Calculated properties

formula	space group	system	theory	remark	result
theta-Al2O3	C2/m	interstitial Mg, in the lowest form on its migration path	DFT (PBEsol)	a rival form or path lies close; not checked against measurements	lowest principal value of the elastic dipole (positive if it expands the crystal) (charge +2, Fermi level at the valence band top) 3.8 eV; middle principal value of the elastic dipole (positive if it expands the crystal) (charge +2, Fermi level at the valence band top) 15.0 eV; highest principal value of the elastic dipole (positive if it expands the crystal) (charge +2, Fermi level at the valence band top) 21.3 eV
SiMe3(NMe2) adsorbed on bare Ti(0001)	-	coverage 0.84 per nm², reacted: split into SiC5H14N (on Ti) and H (on Ti), 1 C-H bond opened	rev-vdW-DF2	the same calculation in r2SCAN+rVV10 missed its lab check; the program warned about an electronic state; other products may be lower	reactive adsorption energy from the gas (negative if exothermic) -2.73 eV
gaseous TiBr2	-	name: titanium dibromide	PBE0-D3(BJ)//ωB97X-D3(BJ)	not checked against measurements	adiabatic ionization energy 7.97 eV; vertical electron affinity 1.15 eV
non-crystalline In–Ga–Zn oxide with [In]:[Ga]:[Zn] = 1:3:2	-	Zn atom (neighbours O at 1.93, 1.97, 2.02 and 2.31 Å; nearest metal Ga at 2.87 Å; 1.96 Å from the defect) at an O vacancy (charge +1; the missing O was bonded to 2 Ga and 1 Zn; nearest metals Ga at 1.7 Å, Ga at 1.8 Å, Zn at 2.0 Å, Ga at 2.7 Å and Zn at 3.4 Å)	DFT (r2SCAN)	a learned potential made the glass; this form is never the stable one in HSE06	net s spin on the atom (in its PAW sphere) 0.009 electrons; net p spin on the atom (in its PAW sphere) 0.029 electrons; net d spin on the atom (in its PAW sphere) 0.019 electrons
breaking of the silicon–germanium bond of Si(OSiH3)(GeH3)2-GeH3, a cluster mimicking SiGe covered by its native oxide, by the OH⁻ ion in water	-	associative pathway, 3 additional explicit waters, etchant concentration 1 mol/L	LC-ωPBE-D3(BJ)/SMD//B3LYP-D4	this method missed its lab check; in ωB97M-V/SMD it lies below a neighboring minimum, so is no barrier from that side	Gibbs energy of the first transition state relative to the separated reactants (Si-O forms and H transfer, 25 °C) 38.4 kJ/mol
reaction AlH2(N(CH3)2)* → AlH2* + N(CH3)2* on Al-terminated γ-TiAl(110)	-	-	RPBE//rev-vdW-DF2	-	activation barrier from the adsorbed reactant 0.81 eV; energy of the transition state relative to the gas-phase reactant -0.68 eV
cyclo[CH2CH2CH2CHCH] adsorbed on N-terminated ε-TaN(10-11)	-	-	rev-vdW-DF2	-	zero-point energy change on adsorption 0 eV; net Bader charge on the adsorbate -0.82 e; work function change on adsorption (one adsorbate per 1.12 nm²) -0.51 eV; highest harmonic wavenumber of the adsorbate 3009 cm-1
rearranged, otherwise clean β-Ga2O3(010) slab with HF adsorbed at an areal density of 15.3 nm⁻²	-	removal of one surface atom as GaF3(g), surface area of 1.37 nm² per cell	HSE06//r2SCAN+rVV10	not checked against measurements; a rebuilt layer, which a real surface needn't reach; an upper bound	removal energy (at the easiest site found, with any ligands taken from the surface) 2.02 eV
a-InGaZnO4 model prepared by cooling at 270 K/ps	-	Ga atom (bonded to 4 O; 2.78 Å from the defect) at an O vacancy (charge 0; the missing O was bonded to 3 In and 1 Ga; nearest metals In at 1.5 Å, In at 2.1 Å, In at 2.4 Å, Ga at 2.8 Å and In at 3.7 Å)	DFT (r2SCAN)	such values missed their lab check; a learned potential made the glass	quadrupole coupling C_Q of ⁷¹Ga 25.6 MHz; field-gradient asymmetry η 0.72
slab model of the orthorhombic Pca21 HfO2 (111) surface (free-standing, 5 cation layers)	-	P ∥ c, 1 H2O(ads) per face and 1 H⁺ transferred (+ face → − face) per 45 Å² cell	r2SCAN+rVV10	not checked against measurements	mean bond length in cation layer 1 (counted from the polarization's positive face) 2.135 Å; mean bond length in cation layer 2 (counted from the polarization's positive face) 2.131 Å; mean bond length in cation layer 3 (counted from the polarization's positive face) 2.131 Å; mean bond length in cation layer 4 (counted from the polarization's positive face) 2.130 Å; mean bond length in cation layer 5 (counted from the polarization's positive face) 2.119 Å
β-Si3N4(0001) (NH2: 6.0 nm⁻², NH: 6.0 nm⁻²)	-	etch step (*N)2ZrF2 + HF(g) + H2O(g) → (*N)ZrF3 + *NH + H2O(g) (HF breaking the Zr-N back bond, with H2O as the proton's relay; once the site has reacted with 1 HF; Zr in place of the reacting Si atom; the site also has a dative bond to *NH; the site also has a dative bond to *NH2), simulation cell of 1.50 nm²	rev-vdW-DF2//r2SCAN+rVV10	not checked against measurements	co-adsorption energy of both molecules before reaction (negative if bound) -1.23 eV
HfO2 in the polar orthorhombic Pca2_1 structure with La replacing 3.12% and Al replacing 3.12% of the cations, charge-balanced by vacancies on 1.56% of the O sites	-	stress-free, single Hf30LaAlO63 special quasirandom structure, collective polarization reversal through the nonpolar tetragonal intermediate	DFT (r2SCAN)	the same calculation in r2SCAN+rVV10 missed its lab check; the tetragonal structure is distorted; real films switch at far lower fields	intrinsic coercive field from the path's steepest slope (forward) 13.2 MV/cm; intrinsic coercive field from the path's steepest slope (backward) 8.9 MV/cm